DFT results

Task: estimate the rev-vdW-DF2 result for the band of the O-H stretch of OH bonded to Hf (one mode per cell) at the reacting site after the step O-HfI3* + H2O → O-HfI2(OH)* + HI (earlier: HfI4 binds at O-H and loses I as HI) on α-cristobalite SiO2(101) with 4.9 single silanols per nm² (1.6 nm² cell) (remark: the product may have lower forms).
Answer: average bond length for the stretching mode 0.972 angstrom